formula	symmetry	case	method	remark	result
isolated O⁰–Re⁰ atom pair	-	lowest state found, E(AB) − E(A) − E(B)	scalar-relativistic CCSD(T)	not checked against measurements	potential energy of interaction with the atoms 0.2 Å apart 9373.5 eV; potential energy of interaction with the atoms 0.3 Å apart 3729.7 eV; potential energy of interaction with the atoms 0.35 Å apart 2483.9 eV; potential energy of interaction with the atoms 0.4 Å apart 1707.8 eV; potential energy of interaction with the atoms 0.45 Å apart 1211.4 eV; potential energy of interaction with the atoms 0.5 Å apart 879.5 eV
amorphous ZrO$_{2}$ film between (111)-oriented platinum electrodes	-	Zr atom (bonded to 5 O at 2.04 to 2.15 Å and 2 Pt at 2.83 to 3.41 Å; 2.5 Å into the amorphous ZrO2 from the electrode's outer plane) in a stack	r²SCAN ΔSCF	atoms' shifts narrowly missed their lab check; one small model of the interface; the oxide's binding energies are probably too high	Zr 3d chemical shift with respect to ZrF$_{4}$ vapour (solid's binding energy from the Fermi level, vapour's from the vacuum level) -10.23 eV
monoclinic HfO$_{2}$	P2$_{1}$/c	ruthenium replacing hafnium (Ru$_\text{Hf}$), spin state with total moment 3 μB for defect charge +1 and 2 μB for defect charge 0	DD-r²SCAN	-	transition level ε(+/0) measured from the VBM 2.21 eV; transition level ε(+/0) measured down from the CBM 4.37 eV
gaseous SeMe(SMe)	-	name: (methanethiolato)(methyl)selenium	ωB97M-V//ωB97X-D3(BJ)	-	Se(4p) character of the attached electron's orbital at the anion's equilibrium geometry 50 %; S(3p) character of the attached electron's orbital at the anion's equilibrium geometry 43 %; root-mean-square orbital radius r$_{rms}$ of the excess electron (relaxed anion) 2.2 angstrom
low-cristobalite SiO$_{2}$(101) carrying 4.9 single silanol (≡Si–OH) sites per nm²	-	etch step (*O)2SnF2 + HCl(g) → (*O)SnClF2 + *OH (HCl breaking the Sn-O back bond; once the site has reacted with 1 HF; Sn in place of the reacting Si atom; the site also has a dative bond to *OH), 1.63 nm² slab model	HSE06-D3(BJ)//r²SCAN+rVV10	not checked against measurements	ΔE$_{r}$ for the best of the sites examined (separated reactants to product) -1.14 eV
3-layer WSe$_{2}$ with AbA BcB AbA stacking	-	registry given bottom first, anions in caps, applied E$_{z}$ = D/ε0 with z pointing up, frozen ions	HSE06 on r²SCAN+rVV10 geometries	not checked against measurements	electronic contribution to the vertical polarizability per unit area over ε_0 (field derivative of the potential step) 16.50 angstrom
a-InGaZnO$_{4}$ (cooling rate 270 K/ps)	-	O atom (bonded to 2 In and 1 Ga; 2.82 Å from the defect) at an O vacancy holding one H (charge -1; as H on metal; the missing O was bonded to 2 In, 1 Ga and 1 Zn; nearest metals Ga at 1.8 Å, Zn at 1.9 Å, In at 2.3 Å, In at 3.5 Å and In at 3.6 Å)	DFT-r2SCAN	not checked against measurements; a learned potential made the glass; metals trap two of the electrons, and in HSE06 such forms are almost never as stable as charge +1; includes a lasting rearrangement of the glass; without the cell's charged background, about 0.2 eV higher per unit of positive charge; with the core hole its sign may differ	initial-state O 1s core-level shift (CLS) from the mean O binding energy in the defect-free film 0.41 eV; O 1s binding energy shift in the initial-state approximation, relative to the same atom without the defect 0.36 eV
theta-Al$_{2}$O$_{3}$	C2/m	vacancy–vacancy defect pair (V$_\text{O}$–V$_\text{Al}$), charge +1, spin 1, on the Al site with 4 O at a mean 1.77 Å and the O site with 3 Al at a mean 1.83 Å, about C1 symmetry, nucleus: Al with 4 O at 1.75 to 1.79 Å, 3.41 Å from the atom with the most spin	DD-PBE0 on HSE06 geometries	the isotropic part lacks core polarization	isotropic component of the aluminum-27 hyperfine interaction -8.41 MHz; ²⁷Al dipolar hyperfine coupling b (A$_{∥}$ = a$_{iso}$ + 2b) -0.32 MHz
Mo(111) with adsorbed CH$_{3}$NH$_{2}$	-	-	r²SCAN+rVV10//rev-vdW-DF2	the same calculation in rev-vdW-DF2 missed its lab check on binding energies	G$_{ads}$ (harmonic), 10 Pa, 200 °C -0.19 eV; G$_{ads}$ (harmonic), 10 Pa, 300 °C 0.04 eV; G$_{ads}$ (harmonic), 10 Pa, 400 °C 0.27 eV
gaseous C6HF5	-	name: pentafluorobenzene	binary-encounter-Bethe (BEB) theory on Hartree-Fock orbitals with an ωB97M-V threshold	-	peak total electron-impact ionisation cross-section 13.3 Å²
the aqueous cleavage of the Si-O bond of Si(CH3)3-OSi(OH)3 (a cluster model of a silylated oxide or low-k film) by water (helped by NH3)	-	3 further explicit waters, etchant at 1 mol/L, direct path with no adduct	ωB97M-V/SMD//B3LYP-D4	this method missed its lab check	Gibbs free energy barrier at 25 °C (largest rise from the reactants or any preceding minimum) 89.9 kJ mol⁻¹; decadic logarithm of the Eyring–Polanyi rate per bond in s⁻¹ at 25 °C with etchant at 1 mol dm⁻³ -3.0; dilute-limit log k at 25 °C (k = second-order Eyring rate constant per bond in M⁻¹ s⁻¹) -3.0
GaAs(110), with one OH on each top Ga and one H on each top As	-	etch step *Ga + *OH + HI(g) → *Ga-I + H2O(g) (HI turning OH into H2O), A = 1.35 nm² per surface cell	RPBE//r²SCAN+rVV10	not checked against measurements; a higher saddle may lie on the way; the saddle covers only a later part of the step; the surface is metastable, as it has a lower form	ΔE‡ relative to the initial state 0.22 eV; transition-state energy relative to the separated reactants -0.21 eV; E$_{a}$,overall (largest rise from any state to a later one, incl. desorption) 0.22 eV
otherwise H-covered Si(001)-2×1, with one Ga atom in the nearest like top site that isn't bonded to the site	-	reaction B2H6(g) → BH3* + BH3(g) (dissociative adsorption) at the two atoms of one dimer (bare Si and bare Si), no H on Ga, 2.36 nm² cell	rev-vdW-DF2//r²SCAN+rVV10	not checked against measurements	E$_{ads}$ before reaction (negative = bound) -0.41 eV; energy of reaction between isolated reactants and isolated products -0.04 eV
pyridine adsorbed on bare Si(100), with buckled dimers (p(2×2))	-	molecularly adsorbed at 0.85 per nm²	CCSD(T)-corrected RPA+rSE//r²SCAN+rVV10	this method missed its lab check	E$_{slab}$+ads − E$_{slab}$ − E$_{ads}$,free -1.96 eV
W(110) (clean surface)	-	MoCl5 adsorbed on a full inhibitor layer of methanesulfonic acid (bound by MeSO3H → CH3SO3* + ½ H2; 6.1 per nm²), slab cell with a surface area of 1.48 nm²	transition-state theory on optB88-vdW//r²SCAN+rVV10	not checked against measurements; each molecule is taken to wait as the bound ion; the adsorbed precursor is ionized, so this holds only at about one per cell; with estimated vibrations	Arrhenius E$_{a}$ for molecular desorption at 400 °C 1.73 eV; log10 of the rate coefficient for molecular desorption in s⁻¹ at 250 °C 0.2; log10 of the rate coefficient for molecular desorption in s⁻¹ at 400 °C 3.9; log10 of the rate coefficient for molecular desorption in s⁻¹ at 550 °C 6.3
Zr in place of one Rh atom 2.2 Å below the Rh(111) surface	-	-	r²SCAN+rVV10 on rescaled rev-vdW-DF2 geometries	the same calculation in rev-vdW-DF2 missed its lab check on pure metals; the slab may have a lower magnetic state	Zr-for-Rh substitution energy vs. solid zirconium and rhodium -2.86 eV; solute segregation energy (zero at the corresponding site 4.3 Å deep, negative where this site is more stable) -0.63 eV
La/F co-substituted polar orthorhombic ZrO$_{2}$, La at 3.12% of the cation sublattice and F at 1.56% of the anion sublattice	-	relaxed lattice parameters and positions (zero stress), one Zr$_{31}$LaO$_{63}$F SQS, no configurational averaging	DFT (LDA)	not checked against measurements	a lattice parameter 5.228 angstrom; lattice parameter b 5.038 angstrom; unit-cell parameter c 5.054 angstrom
the gas-phase reaction Fe(guan)2 → Fe(guan) + guan	-	guan: N,N'-diisopropyl-2-dimethylamidoguanidinato	ωB97M(2)//PBE0-D3(BJ)	not checked against measurements; a ground state's spin is unsure	ΔH$_{diss}$(298 K) of the bond 418.8 kJ mol⁻¹
self-trapped holes (a peroxide at charge +2) in amorphous In-Ga-Zn oxide (In:Ga:Zn = 1:4:1)	-	on atoms within a few Å of an O site at the top of the valence band, originally bonded to Ga at 1.80 Å, In at 2.07 Å, Zn at 2.09 Å	DFT-HSE06	a learned potential made the glass; not checked against measurements, and a related check on crystals missed; one site in one model; includes a lasting rearrangement of the glass	transition level ε(2+/0) measured down from the CBM 1.92 eV; transition level ε(2+/0) measured from the VBM 1.07 eV
I⁻ + AlBr$_{2}$⁺ ion-pair channel of gas-phase AlBr$_{2}$I under electron impact	-	-	CCSD(T)//ωB97X-D3(BJ)	not checked against measurements	E$_{th}$ (thermochemical, 0 K) 7.98 eV
amorphous Ga2O3	-	Ga atom (bonded to 4 O; 3.54 Å from the defect) at interstitial H (charge +1; as a hydroxyl; nearest metals Ga at 2.4 Å, Ga at 2.5 Å, Ga at 3.0 Å, Ga at 3.3 Å and Ga at 3.4 Å)	HSE06 on r²SCAN geometries	such values missed their lab check; a learned potential made the glass	C_Q(⁷¹Ga) -19.2 MHz
Si DB with three O nearest neighbours near the Si(001)/SiO$_{2}$ interface (model #4)	-	in the amorphous SiO$_{2}$, 3.3 Å away from interface 1	DFT-HSE06	one site in one model; this method missed its lab check	isotropic Si-29 hyperfine coupling constant of the atom with the largest spin density, charge state 0 -1127.9 MHz
gaseous ReOF	-	name: fluorooxorhenium	ωB97X-D3(BJ)	-	ZPE 0.122 eV
gas-phase electron-impact dissociative ionization Si$_{2}$H$_{5}$Cl + e⁻ → SiH$_{3}$⁺ + SiH$_{2}$Cl + 2e⁻	-	parent molecule: chlorodisilane	r²SCAN-D4//ωB97X-D3(BJ)	not checked against measurements	E$_{th}$ (thermochemical, 0 K) 11.34 eV